| Crystal | Symmetry | System | Theory | Remark | Substitutional energy [eV] |
|---|---|---|---|---|---|
| C15 Rh₂La | Fd-3m, No. 227 | Ni_Rh defect, 1 in 16 | optPBE-vdW | doubtful: it includes the strain energy of another functional's geometry | 0.32 |